Computed values

At the the RPA on a reaction (on r²SCAN's orbitals) level, zinc blende cadmium telluride (reaction: release_Cd) shows an energy to give off solid Cd by the RPA of 1.05 eV per Cd atom.